First-principles data

Q: What does PET-OMat-S (machine-learned potential) give for intermetallic Fe₆IrRh₂Au₃ (No. 12)?
A: The formation energy is 0.05 eV atom⁻¹.

Q: What does r2SCAN give for CuGeP₂ (No. 122)?
A: The formation energy is -0.08 eV atom⁻¹.